First-principles data

PBE gives V₃Cr₃Ga₂ (Pmm2) an enthalpy of formation of -0.12 eV atom⁻¹.
LDA gives GaSc5N6 (P-3m1) an enthalpy of formation of -2.02 eV atom⁻¹.
PBE+D3 predicts that LiBaBi (P-62m) has an enthalpy of formation of -0.84 eV atom⁻¹.
PBE+D3(BJ) gives BiInSb2Te6 (R3m) an enthalpy of formation of -0.18 eV atom⁻¹.
SevenNet-0 (machine-learned potential) gives SbBN2 (Pmmn) (remark: doubtful: it includes the strain energy of another functional's geometry) an enthalpy of formation of 0.25 eV atom⁻¹.
PBE predicts that KRbMn₂F₆ (Fm-3m) has an enthalpy of formation of -2.59 eV atom⁻¹.
SCAN predicts that CeRh2P2 (P4/nmm) (remark: doubtful: it includes the strain energy of another functional's geometry) has an enthalpy of formation of -1.22 eV atom⁻¹.
WC gives PbHgS₂ (P3m1) an enthalpy of formation of -0.39 eV atom⁻¹.
PBEsol predicts that rutile GeO₂ has an enthalpy of formation of -1.76 eV atom⁻¹. Measurements on it find a formation enthalpy of -580.2 kJ/mol, or -2.0045 eV/atom (crII, 298.15 K).
PET-OMat-S (machine-learned potential) predicts that MoSn₂S₆ (R-3) (remark: doubtful: it includes the strain energy of another functional's geometry) has an enthalpy of formation of -0.39 eV atom⁻¹.
PBEsol gives Co₄NiIrCu₂ (P2/m) an enthalpy of formation of 0.14 eV atom⁻¹.
PBE gives Al2PSb (F-43m) an enthalpy of formation of -0.31 eV atom⁻¹.
PBEsol gives HfZrSe₄ (P-4m2) an enthalpy of formation of -1.07 eV atom⁻¹.
PBE predicts that TiSO₅ (Pnma) has an enthalpy of formation of -2.04 eV atom⁻¹. As measured, TiSO5 (phase not stated) has a formation enthalpy of -1637 kJ/mol, or -2.4238 eV/atom (298 K).
r2SCAN+rVV10 predicts that Pb₂ZrTiO₆ (Amm2) (remark: doubtful: it includes the strain energy of another functional's geometry) has an enthalpy of formation of -2.72 eV atom⁻¹.
PBE+D3 gives Ga₃PAsSb (P3m1) an enthalpy of formation of -0.29 eV atom⁻¹.
PBEsol predicts that CdSnSb₂ (R3m) has an enthalpy of formation of 0.04 eV atom⁻¹.
PBEsol gives PdNiIn₂Sn₄ (P-3m1) an enthalpy of formation of -0.23 eV atom⁻¹.
PET-OMat-S (machine-learned potential) predicts that Y₂ScInN₄ (R3m) has an enthalpy of formation of -1.29 eV atom⁻¹.
MACE-MPA-0 (machine-learned potential) predicts that Pt₂CuIn (P4/mmm) has an enthalpy of formation of -0.37 eV atom⁻¹.
PBEsol gives VCuBr₂F (P2/m) an enthalpy of formation of -0.92 eV atom⁻¹.
PBE gives RuVCN (P3m1) (remark: doubtful: it includes the strain energy of another functional's geometry) an enthalpy of formation of -0.33 eV atom⁻¹.
PBEsol gives Cu₆ZnGe (P-6m2) an enthalpy of formation of -0.06 eV atom⁻¹.
r2SCAN predicts that Co₃NiSi₈ (Pmmm) (remark: doubtful: it includes the strain energy of another functional's geometry) has an enthalpy of formation of -0.41 eV atom⁻¹.
PBE gives ZrVCSn (Pmm2) an enthalpy of formation of 0.58 eV atom⁻¹.
r2SCAN gives CdIn2HfO6 (P-6m2) an enthalpy of formation of -2.00 eV atom⁻¹.
PET-MAD-S 1.6 (machine-learned potential) gives a free-standing 2D crystal of Sn₂Cd₂S₃Te (remark: doubtful: it includes the strain energy of another functional's geometry) an enthalpy of formation of -0.38 eV atom⁻¹.
PBE gives Pb₂GeSiO₈ (Pmmm) an enthalpy of formation of -1.31 eV atom⁻¹.
PBEsol gives ScCu₃Al₂O₆ (C2/m) an enthalpy of formation of -2.18 eV atom⁻¹.
PBE gives CrIr₃Si₄ (R3) (remark: doubtful: it includes the strain energy of another functional's geometry) an enthalpy of formation of -0.45 eV atom⁻¹.
PBE gives FePbGeTaO₆ (F-43m) an enthalpy of formation of -1.54 eV atom⁻¹.
PBEsol predicts that Sr₂PbTiO₆ (P4/mmm) has an enthalpy of formation of -2.46 eV atom⁻¹.